We ran HSE on Sc replacing Ga (Sc$_{\mathrm{Ga}}$) in cubic gallium arsenide (using elemental reference phases for the atomic chemical potentials) (remark: a hybrid suits this metal reservoir poorly; not checked against measurements) and found that its midgap formation energy is -0.56 eV, its q minimizing the formation energy E$_{f}$(q) at E$_{F}$ = E$_{g}$/2 above the VBM is 0.00 e and its formation energy in the 0 charge state with the Fermi level at the valence band maximum is -0.56 eV.